{"formula": "reaction Si2Cl6* → 2 SiCl3* on Si-terminated tetragonal MoSi2(112) precovered with 4.8 I per nm²", "case": "supercell area of 1.24 nm²", "xc": "optB88-vdW//rev-vdW-DF2", "remark": "the same calculation in rev-vdW-DF2 missed its lab check on clean surfaces' barriers; the barrier may be too high, as the path starts above the reactants' lowest state; the surface itself rearranges; the layer rearranges into a higher form than its reference, and a lower one may exist; the clean surface's value is doubtful", "coverage-induced shift of the transition-state energy from its clean-surface value, both relative to the gas phase [eV]": 2.41}
{"formula": "β-Ga2O3", "sg": "C2/m", "case": "oxygen interstitial neighboring a hafnium-for-gallium substitution, charge state +1, 6-fold coordinated Ga site and 3-fold coordinated O site, C1 symmetry", "xc": "PBEsol at r2SCAN's lattice", "bond length r(O–O) in the defect center [Å]": 1.540}
{"formula": "MgAl2O4 in the amorphous state", "case": "one He atom, at one cell's bottleneck, in a ring of 3 Al, 1 Mg and 4 O atoms, centred 1.79 Å from the nearest atom of the undisturbed glass, closest contact He to Al 1.87 Å", "xc": "rev-vdW-DF2 on r2SCAN+rVV10 geometries", "remark": "not checked against measurements; a learned potential made the glass", "Ea for permeation (highest transition state on the easiest route through the glass vs. the free gas) [eV]": 1.73, "diffusion barrier (highest point on the lowest-barrier path through the glass, relative to the lowest-energy site) [eV]": 1.67}
{"formula": "α-Al2O3", "sg": "R-3c", "case": "La on Al's site next to interstitial O, in its lowest form at each charge", "xc": "HSE06", "remark": "not checked against measurements", "ΔE^f (q = -2, EF = Ev, hydrostatic, ΔV/V0 = -1.5%) [meV]": 698, "ΔE^f (q = -2, EF = Ev, hydrostatic, ΔV/V0 = +1.5%) [meV]": -692, "E_form(ε_biax = -2%) − E_form(ε_biax = 0), (001) plane, q = -2, EF = EV [meV]": 1732, "E_form(ε_biax = +2%) − E_form(ε_biax = 0), (001) plane, q = -2, EF = EV [meV]": -2149, "change in defect formation energy at -1% strain under uniaxial stress along [100] for charge state -2, most favorable orientation, Fermi level at the VBM [meV]": 287, "change in defect formation energy at +1% strain under uniaxial stress along [100] for charge state -2, most favorable orientation, Fermi level at the VBM [meV]": -416}
{"formula": "tetragonal SrTiO3", "sg": "I4/mcm", "case": "cobalt-for-titanium substitution, charge +1, spin 1, about C1 symmetry, nucleus: O with 1 Co at 1.76 Å, 1 Ti at 2.25 Å and 4 Sr at 2.68 to 2.81 Å, 1.76 Å from the atom with the most spin", "xc": "DD-PBE0 on HSE06 geometries", "remark": "a lower, rearranged state exists; some of the distortion may be the host's own", "¹⁷O A_iso [MHz]": -11.4, "anisotropic ¹⁷O hyperfine coupling constant b (A∥ = a + 2b) [MHz]": 14.3, "CQ(¹⁷O) [MHz]": -4.89, "net spin within the atom's Voronoi cell [electrons]": 0.298}
{"formula": "bixbyite In2O3(111) ALD starting surface with 3.4 bridging hydroxyls (OH) per nm²", "case": "reaction O-H* + InEt2(hmds) → O-InEt2* + SiMe3(NHSiMe3) (first ligand exchange; hmds = bis(trimethylsilyl)amido), 1.78 nm² supercell", "xc": "r2SCAN+rVV10", "r(In-O), bond formed, in the product geometry [Å]": 2.10}
{"formula": "IrSi", "sg": "Pnma", "case": "Ta on Ir's site, rich limits set by the pure elements or spontaneous vacancies, ignoring other compounds", "xc": "optB86b-vdW on r2SCAN geometries", "remark": "not checked against measurements", "defect formation energy of dissolved Ta, Ir-rich chemical potentials, bulk Ta reference [eV]": 0.70, "defect formation energy of dissolved Ta, Si-rich chemical potentials, bulk Ta reference [eV]": -0.59}
{"formula": "amorphous GaZnO_x (Ga/Zn = 5/1)", "case": "O atom (of a hydroxyl; neighbours Ga at 1.90 Å (which has 4 O), Ga at 1.90 Å (4 O); H at 0.969 Å; 0.97 Å from the defect) at interstitial H (charge +1; as a hydroxyl; nearest metals Ga at 2.5 Å, Ga at 2.5 Å, Ga at 2.8 Å, Zn at 3.1 Å and Zn at 3.3 Å), spectral broadening 1 eV, measured ZnO peak used as the energy calibration standard", "xc": "r2SCAN with half a core hole", "remark": "such values missed their lab check; a learned potential made the glass", "X-ray absorption onset E_onset at the O K edge (0.25 Mb criterion) [eV]": 534.86, "O K-edge XAS centroid (528–548 eV) [eV]": 540.52, "O K-edge NEXAFS peak position (1st of 2) [eV]": 537.3, "O K-edge absorption peak energy (2nd of 2 peaks) [eV]": 539.6}
{"formula": "cubic BAs", "case": "chlorine at an interstitial site, q = +1, n_def = 1 × 10²⁰ cm⁻³, no scattering by free carriers", "xc": "PBEsol (partly with r2SCAN force constants) + T-matrix and Boltzmann transport", "remark": "the same calculation in r2SCAN missed its lab check on dopants that give free carriers; from a small supercell, whose images affect the defect strongly; rough, as an atom is too loosely held to be harmonic", "relative reduction in κph (300 K) [%]": 88, "additional thermal resistivity at room temperature [m K/kW]": 6.0}
{"formula": "Cl-doped amorphous In-Ga-O (one Cl_O, In:Ga = 3:1)", "case": "averaged across sites", "xc": "r²SCAN", "remark": "a learned potential made the glass; not checked against measurements; the sites that gave a value needn't be typical; some of the neutral vacancies are shallow in r2SCAN, and may ionise in a larger cell", "Fermi level, counted upwards from the conduction band minimum, at which the ion takes two electrons and parts into a neutral O vacancy and a distant ion (charge +1) [eV]": 1.04}
{"formula": "protonolysis reaction SiHCl2CH3(g) + HCl(g) → SiHCl3(g) + CH4(g)", "xc": "ωB97M-V//ωB97X-D3(BJ)", "remark": "this method missed its lab check on activation energies", "enthalpy barrier at 298 K with respect to the free reactants on the singlet potential energy surface [kJ mol⁻¹]": 182.4}
{"formula": "HfH(NH2)CpCl2 adsorbed on Hf/N-terminated HfN(100)", "xc": "r2SCAN+rVV10//rev-vdW-DF2", "remark": "the same calculation in rev-vdW-DF2 missed its lab check", "reaction energy of formation from solid hafnium and the gases CH4, HCl, NH3 and H2 [eV]": -3.31}
{"formula": "non-crystalline SiO2 with 4.1 surface OH per nm²", "case": "reaction O-H* + O-SiHCl2* → (O)2SiHCl* + HCl (later ligand exchange; following O-H* + SiHCl3 → O-SiHCl2* + HCl; the grafted Si is bonded to one O of the surface), 1.45 nm² supercell", "xc": "ωB97M-V//r2SCAN+rVV10", "remark": "r2SCAN+rVV10 missed its lab check on barriers; one patch of a glass that a learned potential made", "energy barrier from a local minimum to a saddle point, largest along the path [eV]": 1.16, "reverse activation barrier, largest minimum-to-saddle rise [eV]": 1.23}
{"formula": "a shorted capacitor of polar (Pca21) Hf0.5Zr0.5O2 (001) between Ti-ended TiN(111) electrodes", "case": "8 cation planes thick, ordered alloy, rock-salt TiN strained to fit the film, abrupt single-domain model, polarization counted from cubic fluorite, with 1/2 O added for each outermost cation at its top interface, at the bottom electrode", "xc": "spin-polarized r2SCAN+rVV10 on geometries relaxed without spin", "remark": "the same calculation in r2SCAN+rVV10 missed its lab check; electrons in the film probably pin an interface's barrier; includes any change in the interface's bonding", "change in the interfacial barrier EC − EF on ferroelectric switching (P away from minus toward the electrode) [eV]": 0.45}
{"formula": "the reaction Si3H8* + I* → SiH3SiH2SiH2* + HI* on Si/Ti-terminated Ti5Si3(0001)", "xc": "optB88-vdW//rev-vdW-DF2", "remark": "not checked against measurements; the program warned about an electronic state; an adsorbate has partly split", "ΔE_rxn (species adsorbed separately) [eV]": 1.74}
{"formula": "Re_i in amorphous Pd80Si20", "case": "inserted into the largest voids, then relaxed, average over sites", "xc": "PBEsol on r2SCAN geometries", "remark": "the same calculation in r2SCAN missed its lab check; a learned potential made the glass; single hops understate the barrier to diffusion", "minimum single-hop barrier [eV]": 0.97}